Computed values

the reaction NH2NH* → NH2N* + H* on Mo(321)
functional: RPBE//rev-vdW-DF2
remark: not checked against measurements
reaction energy (each species adsorbed separately): -0.60 eV

oxygen vacancy with incorporated fluorine near the interface between amorphous HfO2 and the amorphous InGaZnO4 beneath it, depth in a-InGaZnO4 = 2.4 Å, relative to interface 1
functional: DFT-r2SCAN
remark: one site in one model; shallow levels aren't counted; includes a wider rearrangement of the stack
stable charge across the gap of amorphous InGaZnO4: 1 e

aqueous-phase reaction of OH⁻ with SiH2(OH)-SiH2F (Si cluster model) that breaks the Si-Si bond, associative attack at 1 molar etchant, with 3 more water molecules included explicitly
functional: r2SCAN-D4/SMD//B3LYP-D4
remark: this method missed its lab check
Gibbs energy barrier at 25 °C (largest rise from the reactants or any minimum reached first): 45.6 kJ/mol
log10 of the Eyring rate per bond in s⁻¹ (25 °C, 1 mol/L of etchant): 4.8

Br adatom on free-standing monolayer 2H-WSe2
functional: DFT-HSE06
remark: not checked against measurements
formation energy when neutral (from solid Br): 0.66 eV

CH3-terminated amorphous SiO2 (4.1 Si-CH3 nm⁻²), O atom (in O2; bonded to O, and to Si of the surface) of reacted O3 (split into CH3O (with CH3 from the slab, with no bond to the surface) and O2 (on C and Si)), surface concentration Γ = 0.69 nm⁻²
functional: HSE06 ΔSCF on r2SCAN+rVV10 geometries
remark: its lab check passed, but had no case like this; one small patch, and a learned potential made the glass; other products may be lower
core-level O 1s binding energy (from the vacuum level of the adsorbate-free surface, calibrated to one measured line): 538.18 eV
core-level O 1s binding-energy shift (relative to the substrate's own line): 0.90 eV

extra Ga atom in amorphous sp²-bonded BN, charge q = +1, EF − E_VBM = Eg/2, mean of the per-cell minimum-energy sites
functional: DFT-r2SCAN
remark: not checked against measurements; the glass is a bond-switching model; the glass settled further in some cells
solution energy (against bulk Ga): -0.09 eV
solution energy (against a free Ga atom): -2.92 eV

undoped tetragonal Hf0.25Zr0.75O2 (P42/nmc) with charge-uncompensated vacancies on 3.12% of O sites, zero stress, one Zr24Hf8O62 special quasirandom structure (SQS)
functional: HSE06 on r2SCAN+rVV10 geometries
remark: not checked against measurements
calculated band gap (counting any defect levels): 1.9 eV

substitutional fluorine impurity (F_O) in amorphous InGaZnO4 prepared by melt quenching at 270 K/ps, average over sites
functional: DFT-HSE06
remark: a learned potential made the glass; not checked against measurements; some of its traps are shallow in r2SCAN, and may ionise in a larger cell
transition level below conduction band (+1/-1): -0.60 eV

the gas-phase dissociative ionization e⁻ + SrH → Sr⁺ + H + 2 e⁻
functional: r2SCAN-D4//ωB97X-D3(BJ)
remark: not checked against measurements
thermochemical threshold energy at 0 K: 7.44 eV

monoclinic Sc3OsC4 (space group C2/m, No. 12), r2SCAN-relaxed structure, b < c < a
functional: LAK + Boltzmann transport with a constant mean free path
remark: the same calculation in r2SCAN missed its lab check; may not be converged; so anisotropic that a polycrystal's value can lie far from the mean
ordinary weak-field Hall coefficient at 295 K (negative if electron-like) (averaged over directions): 1.77 ×10⁻¹⁰ m³/C

c-elemental silicon, (Zn_Si + Ni_i) complex, N↑ − N↓ equivalent to 2 μB at q = 0 and 1 μB at q = -1
functional: DFT-HSE06
remark: the spin is unsure; such energies were too low in their lab check
vertical emission energy if radiative (electron capture at charge 0): 0.41 eV
vertical photoionization energy (electron release from charge -1): 0.61 eV
vertical emission energy if radiative (hole capture at charge -1): 0.53 eV
vertical photoionization energy (hole release from charge 0): 0.73 eV

clean Si(001)-(2×1) surface, reaction SiH2Cl2(g) → SiHCl2* + H* (dissociative adsorption; SiHCl2 goes to the As atom and H to the Si atom) at the two atoms of one dimer (bare Si and bare As), surface cell area 2.36 nm²
functional: RPBE//r2SCAN+rVV10
remark: not checked against measurements
adsorption energy before reaction (negative if bound): 0.21 eV
reaction energy (from the separated reactants to the product): -0.49 eV